| Compound | Symmetry | Functional | Result |
|---|---|---|---|
| trigonal AlBNP | P3m1 | PBEsol | effective mass of electrons 0.42 m_0 |
| antiperovskite Ca3NBi | Pm-3m | PET-OMAD-S (machine-learned potential) | speed of sound (longitudinal, polycrystalline) 5.034 km/s; polycrystalline transverse sound velocity 3.198 km/s; Debye temperature ΘD from the average sound velocity 369.6 K |